Simulation summary

crystal, space group, theory, result
CsHgPuSe3, "Cmcm, no. 63", r²SCAN+rVV10 shifted to the HSE06 gap, n∞ 2.43; high-frequency dielectric constant ε∞ 5.89; index of refraction n for 589 nm light 2.75; optical anisotropy Δn in the long-wavelength limit 0.231; birefringence (λ = 589 nm) 0.459; photon energy hν at the 1 per micron onset of direct absorption 1.93 eV
C6H5Ag2ClO5S, "P2_1/c, no. 14", r²SCAN+rVV10 shifted to the HSE06 gap, n∞ 1.87; high-frequency dielectric constant ε∞ 3.49; index of refraction n for 589 nm light 1.92; optical anisotropy Δn in the long-wavelength limit 0.193; birefringence (λ = 589 nm) 0.219; Abbe coefficient 20
C12H12CuN2O6S, "C2/c, no. 15", r²SCAN+rVV10 shifted to the HSE06 gap, n∞ 1.77; high-frequency dielectric constant ε∞ 3.13; index of refraction n for 589 nm light 1.81; optical anisotropy Δn in the long-wavelength limit 0.404; birefringence (λ = 589 nm) 0.460; Abbe coefficient 23
C6H9BBr3P, "P2_1/c, no. 14", r²SCAN+rVV10 shifted to the HSE06 gap, n∞ 1.77; high-frequency dielectric constant ε∞ 3.13; index of refraction n for 589 nm light 1.80; optical anisotropy Δn in the long-wavelength limit 0.027; birefringence (λ = 589 nm) 0.034; Abbe coefficient 31